According to DFT-r2SCAN, Sn substituting for Al (SnAl) in Al4Ni3Pt (I4/mmm, no. 139) (1 in 16) has a length of lattice vector a of 4.142 Å, a length of lattice vector c of 11.84 Å, an avg. dopant–NN distance (14 neighbors) of 2.771 Å and a change in average atomic volume of 1.934 %.
According to r2SCAN+rVV10, a neutral Cd-on-Mg antisite (CdMg) (site 3 of 3) in Zn2CdMg3Te6 (Cm, no. 8) (36-atom cell, from the pure elements) has an E_f of 1.02 eV.